Calculated properties

At the r2SCAN+rVV10 level, one Rh atom adsorbed on Si(111) with each topmost Si atom capped by a single F (remark: it lies within the top layers, so is no ordinary adatom; may depend on the cell and k-mesh; an idealized termination) shows a d(ad–Si), shortest, most stable site of 2.34 Å, a Δz from the clean surface's topmost atom, at the most stable binding site of -1.78 Å and a Hirshfeld spin moment (absolute value) of the adsorbed atom at its global-minimum adsorption site of 0.12 Bohr magnetons.